* CH$_3$CH(CH$_3$)OH* → CH$_3$C(CH$_3$)OH* + H* on Mo(110) already carrying 10.7 × 10¹⁴ O adatoms/cm², 1.12 nm² cell: rev-vdW-DF2 (remark: this method missed its lab check on clean surfaces' barriers; the layer has a lower arrangement that the search missed; any barrier to entering the layer is left out) energy of the transition state relative to the gas-phase reactant 0.04 eV
* aqueous etching of the B–O linkage of the cluster BF$_2$-OSi(OH)$_3$, modelling borosilicate glass, by HF$_2$⁻ and NH$_4$⁺, 3 further explicit waters, etchant at 1 mol/L, its parts already together, associative path: LC-ωPBE-D3(BJ)/SMD//B3LYP-D4 (remark: this method missed its lab check) Gibbs energy of the reactant complex relative to the separated reactants (25 °C) 11.2 kJ/mol, Gibbs energy of the first intermediate relative to the separated reactants (adduct, 25 °C) -60.6 kJ/mol, Gibbs energy of the second transition state relative to the separated reactants (H transfer, 25 °C) 0.0 kJ/mol, Gibbs energy of the second intermediate relative to the separated reactants (adduct, 25 °C) -27.1 kJ/mol, Gibbs energy of the product complex relative to the separated reactants (25 °C) -71.4 kJ/mol
* Zn$_2$SiO$_4$ (amorphous), reaction Si-O + NH3 → Si-NH2 + H-O of one molecule with one Si-O bond, at one 1.63 Å bond picked as typical, with the attacked Si bonded to 4 O, and the leaving O to 1 Si and 2 Zn at angles of 124° and 129° to the bond, at the transition state: r2SCAN+rVV10 (remark: a learned potential made the glass; other bonds change too; the attacked bond doesn't fully break) Bader charge of the attacked Si 3.19 e, Bader charge of the leaving O -1.44 e, Bader charge of the molecule's N -1.44 e, Bader charge of the transferred H 0.65 e
* Sc migration along the hcp Ru (10$\bar{1}$1)[1$\bar{2}$10] symmetric tilt GB: DFT (PBEsol) (remark: the same calculation in r2SCAN missed its lab check) segregation energy from its most stable site in bulk Ru (negative if bound) -0.50 eV
* hydroxylated wurtzite-structure ZnO(10$\bar{1}$0) slab with 3.0 on-top OH, 3.0 bridging OH and 3.0 H$_2$O per nm², reaction O-H* + Ta(NMe2)5 → O-Ta(NMe2)4* + HNMe2 (first ligand exchange), 1.34 nm² cell: r2SCAN+rVV10 length of the new Ta-O bond in the product 2.18 Å
* monoclinic HfO2 in P21/c, S on O's site next to Sr on Hf's site, in its lowest form at each charge: HSE06 hybrid DFT (remark: its two charges lie on unlike sites or axes; not checked against measurements) transition level above valence band (+2/0) 2.10 eV, pressure coefficient of the transition level's height above the valence band (+2/0) -9 meV/GPa, pressure coefficient of the transition level's depth below the conduction band (+2/0) 10 meV/GPa
* gaseous SnMe3(NMe2), name: (dimethylamido)trimethyltin: G0W0@ωB97X-D3(BJ)//ωB97X-D3(BJ) binding energy of occupied level 1 (counted from the highest, with levels of like energy grouped) 8.0 eV
* Al3 Ru2 in No. 139, vacancy-mediated Os diffusion, on Al's site, paired with a vacancy of Al: PBEsol on r2SCAN geometries (remark: not checked against measurements; an upper bound; activation energies built on it missed their lab check) migration barrier (within the (001) plane) 1.08 eV, upper bound on the migration barrier (in all three dimensions) 2.98 eV, top of the highest hop in which the guest moves (above the lowest guest-vacancy pair) 0.78 eV
* bare InAs(110), recoil ejection of As from the surface, kick along the outward normal to the As atom, which has 3 As-In bonds to the surface and is outermost, 1.57 nm² cell at 0 K, one trajectory after a recoil of 6.863 eV: r2SCAN molecular dynamics rise of the As (at 13.93 fs) 0.57 Å, rise of the As (at 25.8 fs) 1.02 Å, rise of the As (at 42.39 fs) 1.55 Å, rise of the As (at 62.58 fs) 2.07 Å, rise of the As (at 86.14 fs) 2.57 Å, rise of the As (at 112.88 fs) 3.05 Å
* amorphous indium gallium oxide with an atomic In:Ga ratio of 2:1, Ga atom (bonded to 5 O at 1.89 to 2.07 Å), defect-free, quenched sample 8: r2SCAN meta-GGA (remark: such values missed their lab check; a learned potential made the glass) quadrupole coupling C_Q of ⁷¹Ga -10.4 MHz, field-gradient asymmetry η 0.86
* amorphous InGaZnO_x (In/Ga/Zn molar ratio 1/4/1), O atom (neighbours Ga at 1.86 Å (which has 4 O), Ga at 1.94 Å (4 O), Zn at 2.07 Å (5 O), In at 2.35 Å (6 O); 3.4 Å from the defect) at an O vacancy holding one H (charge -1; as H on metal; the missing O was bonded to 1 In and 2 Ga; nearest metals In at 1.8 Å, Ga at 1.8 Å, Ga at 2.4 Å, Ga at 3.2 Å and Ga at 3.3 Å): r2SCAN ΔSCF (remark: not checked against measurements; a learned potential made the glass; metals trap two of the electrons, and in HSE06 such forms are almost never as stable as charge +1; without the cell's charged background, about 0.2 eV higher per unit of positive charge) core-level O 1s binding-energy shift (relative to its element's mean in the defect-free film) -0.04 eV
* surface obtained from bare rutile SnO$_2$(110) by removing 3.1 O per nm² and incorporating 2 Br for every O lost, 1.29 nm² cell: r2SCAN+rVV10 (remark: sensitive to the slab's thickness) highest occupied level of the slab's upper half (relative to vacuum) -7.01 eV, lowest unoccupied level of the slab's upper half (relative to vacuum) -5.65 eV
* intermediate in the gas-phase ligand-exchange reaction AlH(C$_2$H$_5$)$_2$ + BH$_3$ → AlH$_2$(C$_2$H$_5$) + BH$_2$CH$_2$CH$_3$, singlet, with both the old and the new bonds: r2SCAN-D4//ωB97X-D3(BJ) (remark: not checked against measurements) enthalpy at 298 K relative to the separated reactants -161.2 kJ/mol
* I substituted for one Ti atom 2.2 Å below the TiN(100) surface: RPBE on rescaled rev-vdW-DF2 geometries (remark: the same calculation in rev-vdW-DF2 missed its lab check on pure metals; run without spin, though it may be magnetic; metastable, as the impurity lies over 1 eV lower away from the site) substitution energy (I taken from gaseous HI minus ½ H2, Ti returned to solid Ti) 12.35 eV, segregation energy (from the like site 4.2 Å deep, negative if this site is favored) 0.77 eV
* SiO2 on 3C-SiC(001), O atom (bonded to 1 H at 0.96 Å and 1 Si at 1.61 Å with an angle of 120°; 3.5 Å into the amorphous SiO2 from the interface) in a stack: r2SCAN ΔSCF on HSE06 geometries (remark: atoms' shifts narrowly missed their lab check; one small model of the interface) core-level O 1s binding-energy shift (relative to the mean line inside the amorphous SiO2) 0.22 eV
* reaction Ni(Cp)* + H* → Ni* + CpH* on Al-terminated Ni2Al3(10-11): harmonic transition-state theory on RPBE//rev-vdW-DF2 (remark: the saddle is only one stage's, and another may be higher; DFT didn't follow the whole path) log10 of the forward rate constant in s⁻¹ (200 °C, per site at unit coverages) -16.2, log10 of the forward rate constant in s⁻¹ (300 °C, per site at unit coverages) -11.6, log10 of the forward rate constant in s⁻¹ (400 °C, per site at unit coverages) -8.3, log10 of the backward rate constant in s⁻¹ (300 °C, per site at unit coverages) -1.0
* yttrium-doped HfO$_2$ in the polar Pca2_1 phase, Y on 6.25% of cation sites with compensating V_O on 1.56% of O sites, (111) film at +2% biaxial strain, one quasi-random Hf30Y2O63 cell, uniform polarization reversal with oxygen crossing the cation planes, through Pbcm: r2SCAN+rVV10 mean travel of the anions relative to the cations 0.754 Å, effective charge of an anion over its travel -2.03 e
* amorphous InGaZnO_x (In/Ga/Zn molar ratio 2/3/1), O atom (neighbours Ga at 1.94 Å (which has 6 O), Ga at 1.97 Å (5 O), In at 2.06 Å (5 O); 2.81 Å from the defect) at an O vacancy (charge 0; the missing O was bonded to 2 In and 1 Ga; nearest metals In at 2.2 Å, In at 2.3 Å, Ga at 2.9 Å, In at 3.0 Å and Zn at 3.4 Å): r2SCAN with a full core hole (remark: such values missed their lab check; a learned potential made the glass; it may ionize in a larger cell) shift of the onset of the O K-edge absorption (relative to the same atom without the defect) -0.89 eV, shift of the centroid of the O K-edge absorption (relative to the same atom without the defect) -0.11 eV
* WZ Zn$_{0.67}$Mg$_{0.33}$O(0001) between (0001)-oriented titanium plates with no voltage across them, 8 cation planes thick, ordered alloy with zigzag chains of the rarer cation, hcp Ti strained to fit the film, single domain: spin-polarized r2SCAN+rVV10 on geometries relaxed without spin (remark: the same calculation in r2SCAN+rVV10 missed its lab check; an electrode reconstructed; an interface reacted; a band edge is near the Fermi level in r2SCAN+rVV10, so carriers may spill into the film; includes any change in the interface's bonding) change in the electron barrier on polarization switching (pointing away from the electrode minus toward it) -0.27 eV
* amorphous InGaZnO_x (In/Ga/Zn molar ratio 3/1/1), Ga atom (bonded to 4 O; 3.57 Å from the defect) at an O vacancy holding one H (charge -1; as H on metal; the missing O was bonded to 2 In and 2 Zn; nearest metals Zn at 1.7 Å, Zn at 1.9 Å, In at 2.4 Å, Zn at 2.5 Å and Ga at 3.2 Å): LAK on r2SCAN geometries (remark: such values missed their lab check; a learned potential made the glass; it may ionize in a larger cell; metals trap two of the electrons, and in HSE06 such forms are almost never as stable as charge +1; includes a lasting rearrangement of the glass) quadrupole coupling C_Q of ⁷¹Ga -11.7 MHz
* OH-terminated α-cristobalite SiO$_2$(101) with 4.9 single Si-OH groups per nm², band of the Hf-N stretch of N bonded to two C and Hf (mixed with the rock of CH3 bonded to N; symmetric N-C stretch of CH3 bonded to N; one mode per cell) at the reacting site after the step O-Hf(C5H5)(NMe2)2* → O-HfH(C5H5)(NMe2)* + MeN=CH2 (earlier: HfCp(NMe2)3 binds at O-H and loses NMe2 as HNMe2), 1.6 nm² cell: rev-vdW-DF2 (remark: the product may have lower forms) mean length of the stretching bonds 2.013 Å
* reaction Ti(N(CH3)2)3Cp(g) + 4 SiH2I2(g) → TiSi2(s) + CpH(g) + 2 SiI4(g) + 3 CH3NCH2(g) + 5 H2(g): ωB97M-V with measured sublimation enthalpies and rev-vdW-DF2's formation energy of the solid (remark: this method missed its lab check) reaction enthalpy at 298 K 2.94 eV
* In2O3 (Ia-3) with Pb on 3.12% of the In sites (9.5×10²⁰ cm⁻³), periodic array of neutral dopants, site beside 6 O, at the undoped r2SCAN lattice, site symmetry 2, no spin-orbit coupling: r2SCAN meta-GGA (remark: not checked against measurements; another form is close in energy, and other methods may prefer it; its carriers are neither clearly free nor bound) calculated change in the band gap on doping (between the host-like band edges) -0.245 eV
* gaseous FeF(CO)3, name: tricarbonylfluoroiron: binary-encounter-Bethe (BEB) theory on G0W0 levels//ωB97X-D3(BJ) (remark: not checked against measurements; a ground state's spin is unsure) electron-impact ionization rate coefficient (Maxwellian electrons, kT = 2 eV) 3.3e-16 m³/s, electron-impact ionization rate coefficient (Maxwellian electrons, kT = 3 eV) 2.2e-15 m³/s, electron-impact ionization rate coefficient (Maxwellian electrons, kT = 5 eV) 1.4e-14 m³/s, electron-impact ionization rate coefficient (Maxwellian electrons, kT = 10 eV) 7.7e-14 m³/s